Calculated properties

compound  symmetry  system  theory  remark  result
SiF4* on Mo(111)  -  -  optB88-vdW//rev-vdW-DF2  the same calculation in rev-vdW-DF2 missed its lab check on binding energies  ΔG_ads (harmonic approximation, 200 °C, 10 Pa) 0.68 eV; ΔG_ads (harmonic approximation, 300 °C, 10 Pa) 0.89 eV; ΔG_ads (harmonic approximation, 400 °C, 10 Pa) 1.09 eV
neutral Fe atom interacting with a neutral Nb atom in vacuum  -  lowest-lying state found, unrestricted orbitals  scalar-relativistic r2SCAN  -  expectation value of the total spin-squared operator S² at r = 0.25 Å 0.75; expectation value of the total spin-squared operator S² at r = 0.3 Å 0.76; expectation value of the total spin-squared operator S² at r = 0.35 Å 0.76; expectation value of the total spin-squared operator S² at r = 0.4 Å 0.76; expectation value of the total spin-squared operator S² at r = 0.45 Å 0.76; expectation value of the total spin-squared operator S² at r = 0.5 Å 0.78
loss of OH from MgH(OH) to give MgH in the gas phase  -  -  B2GP-PLYP-D3(BJ)//ωB97X-D3(BJ)  not checked against measurements  bond dissociation energy (BDE) at 0 K 4.73 eV
pristine Co(0001)  -  surface Co atom (bonded to 9 Co, and to Si of the adsorbate; 0.1 Å below the adsorbate-free surface's top heavy atom) beside reacted Si(nPr)Cl3 (split into C3H7ClSi (on Co) and 2 × Cl (on Co)), surface coverage 1.19 nm⁻²  r2SCAN+rVV10  other products may be lower  shortest Co–Co bond length 2.35 Å; d_max(Co–Co) 2.53 Å; length of the Co-Si bond to the adsorbed species 2.15 Å
C2H6 adsorbed on Mo/Si-terminated tetragonal MoSi2(110)  -  -  RPBE//rev-vdW-DF2  the same calculation in rev-vdW-DF2 missed its lab check  E_ads (negative if bound) 0.14 eV; formation energy ΔEf with respect to gaseous CH4 and H2 0.97 eV
zirconia (ZrO2)  P4_2/nmc  Cl-on-O substitution  DFT-HSE06  this method missed its lab check  upper limit of the stable charge-state range 1 e; minimum stable charge state -1 e
indium phosphide (InP)  -  O-on-P substitution, neutral charge state, 1 unpaired electron, defect concentration 1 × 10²⁰ cm⁻³  r2SCAN + T-matrix and Boltzmann transport  this method missed its lab check; leaves out scattering by the defect's spin or reorientation  LTC at room temperature with a 20 nm boundary MFP 4.46 W/m-K; LTC at room temperature with a 100 nm boundary MFP 11.2 W/m-K; LTC at room temperature with a 1000 nm boundary MFP 25.4 W/m-K
AuAl  P2_1/m  Cl-on-Al substitution, the 2e Al site whose nearest neighbor is Au at 2.61 Å, cell with β = 92°  DFT-PBEsol  not checked against measurements  formation energy above that of the most favorable Cl site, at the Au-rich extreme where the formation energy of a native defect falls to zero 0.20 eV; formation energy above that of the most favorable Cl site, at the Al-rich extreme where the formation energy of a native defect falls to zero 2.12 eV; formation energy above that of the most favorable Cl site, for chemical potentials at the middle of their allowed range 1.16 eV
gas-phase dissociation Al(CH2SiMe3)Cl2 → Al(CH2SiMe3)Cl + Cl  -  -  r2SCAN-D4//ωB97X-D3(BJ)  not checked against measurements  bond dissociation energy (BDE) at 0 K 5.03 eV
glassy In2O3  -  O atom (of a hydroxyl; neighbours In at 2.18 Å (which has 5 O), In at 2.19 Å (5 O), In at 2.29 Å (7 O); H at 1.001 Å; 1.0 Å from the defect) at interstitial H (charge +1; as a hydroxyl; nearest metals In at 2.5 Å, In at 2.5 Å, In at 2.7 Å, In at 2.8 Å and In at 2.9 Å)  r2SCAN with half a core hole  such values missed their lab check; a learned potential made the glass  change in oxygen K-edge X-ray absorption onset energy from that of the same atom without the defect 2.27 eV; E_centroid(with defect) − E_centroid(without defect) for the same atom's O K-edge absorption 1.75 eV
interstitial Ni inside the layer in free-standing monolayer 2H-WS2  -  -  dielectric-dependent range-separated hybrid r2SCAN  -  favoured charge state q for EF in the middle of the gap 0.00 e; largest stable q (signed) 1 e; lowest stable charge state 0.00 e
O-loss channel forming NbF⁻ in DEA to gaseous NbOF  -  -  PBE0-D3(BJ)//ωB97X-D3(BJ)  not checked against measurements; a ground state's spin is unsure  Eth (thermochemical, 0 K) 6.53 eV
H-covered Si0.5Ge0.5(001)-2×1, coherently strained to Si (−2.0% in-plane strain)  -  reaction SiCl2(g) + H* → SiHCl2* (insertion in a surface bond) at a surface Si atom, lateral cell area of 2.36 nm²  transition-state theory on r2SCAN+rVV10  not checked against measurements; one random arrangement of the alloy  lg(r/s⁻¹) per free surface site, gas → TS, 1 Torr, 400 °C 1.3; lg(r/s⁻¹) per free surface site, gas → TS, 1 Torr, 600 °C 1.3; lg(r/s⁻¹) per free surface site, gas → TS, 1 Torr, 800 °C 1.4; lg(r/s⁻¹) per free surface site, gas → TS, 1 Torr, 1000 °C 1.5; base-10 logarithm of the rate constant (s⁻¹) at 400 °C, with the adsorbed state as the initial state 7.9; base-10 logarithm of the rate constant (s⁻¹) at 600 °C, with the adsorbed state as the initial state 8.9
amorphous In-Ga-Zn oxide (In:Ga:Zn = 1:1:2)  -  O atom (neighbours Ga at 1.88 Å (which has 4 O), Zn at 1.96 Å (3 O), Zn at 2.06 Å (4 O), Zn at 2.17 Å (4 O); 2.98 Å from the defect) at an O vacancy holding one H (charge -1; as H on metal; the missing O was bonded to 1 In, 1 Ga and 2 Zn; nearest metals Zn at 2.0 Å, Ga at 2.0 Å, In at 2.1 Å, Zn at 2.3 Å and Zn at 3.4 Å)  HSE06 ΔSCF on r2SCAN geometries  not checked against measurements; a learned potential made the glass; it may ionize in a larger cell; metals trap two of the electrons, and in HSE06 such forms are almost never as stable as charge +1; without the cell's charged background, about 0.2 eV higher per unit of positive charge  O 1s XPS binding energy shift vs. the mean over O atoms in the defect-free film 0.70 eV
perovskite KTaO3  -  (001) film at +1% biaxial strain, space group Amm2  DFT-PBEsol  not checked against measurements  elastic strain energy relative to the stress-free state 16.2 meV per formula unit; average in-plane normal stress (positive in tension) 3.5 GPa
Si2N2O  Cmc21  vacancy of O next to a vacancy of Si, charge -1, spin 1/2, about C1 symmetry, nucleus: N with 2 Si at 1.63 Å, 3.05 Å from the atom with the most spin  PBEsol on HSE06 geometries  -  isotropic ¹⁴N hfcc 14.4 MHz; nitrogen-14 anisotropic hyperfine parameter (A∥ − a)/2 3.56 MHz; integrated spin magnetization in the atom's Voronoi volume 0.080 electrons